DFT results

Crystal	Symmetry	Functional	Result
La2BiInO7	Imma, no. 74	r2SCAN	n(O 2p) per atom summed over filled states 4.9; occupied O 2p band centre relative to the VBM -2.15 eV
YScIn	P63/mmc, no. 194	r2SCAN	real part of the relative permittivity at 633 nm -0.95; imaginary part of the dielectric constant at a wavelength of 633 nm 16